DFT results

- monoclinic Sc₂GaTe(001) surface (space group P2₁/m): DFT (r2SCAN) vacuum work function 4.20 eV
- tetragonal Mg₂WPt₉ (space group P4/mmm): DFT (r2SCAN) bulk modulus 230 GPa
- tetragonal K₂SrNi₄Ge₄ (space group I4/mmm): DFT (r2SCAN) mean atomic volume 24.0 Å³/atom
- rhombohedral Rb₁₅Ga(BF₄)Br₉Cl₆ (space group R3m): r2SCAN+rVV10 net magnetization 0.00 μ_B/atom
- monoclinic Na₅Bi₆Te₁₂(103) surface (space group P2/m): r2SCAN+rVV10 E_surf 0.34 J m⁻²
- orthorhombic dirubidium chromate (Rb₂CrO₄) (space group Fddd): r2SCAN+U net magnetization 0.00 μ_B/atom
- monoclinic Mg₁₆SnSi₇O₃₂ (space group Cm): r2SCAN0 net magnetization 0.00 μ_B/atom
- tetragonal Mg₇Pt₈Tl (space group I4/mmm): DFT (r2SCAN) crystallographic density Dx 12.68 g/cm³, E_coh 4.51 eV/atom, N(EF) 0.192 per eV per atom
- monoclinic Cs₂S₄O₁₃ (space group C2/c): hybrid DFT (HSE06) computed direct band gap 6.94 eV
- trigonal SrIr₂P₂ (space group P3₂21): hybrid DFT (HSE06) computed direct band gap 0.64 eV, bandgap calculated with spin–orbit coupling (SOC) 0.53 eV
- Nd3Ni4As4 (space group Immm): DFT (r2SCAN) (remark: 4f moments left out) net magnetization 0.00 μ_B/atom
- Bergman phase Mg₈Zn₉Al₃: DFT (r2SCAN) shear elastic modulus 42 GPa, elastic modulus 105 GPa
- monoclinic Cr₂₂VReO₇₂ (space group Cm): hybrid DFT (HSE06) bandgap calculated with spin–orbit coupling (SOC) 1.67 eV
- Mg2Zn (space group Ibam), (310) surface: DFT (r2SCAN) vacuum work function 3.79 eV
- triclinic La₃Ga₃Mo₂O₁₂ (space group P1): DFT (r2SCAN) net magnetization 0.20 μ_B/atom
- orthorhombic Rb₂CoTe₃O₁₂ (space group Pmna): r2SCAN+U net magnetization 0.00 μ_B/atom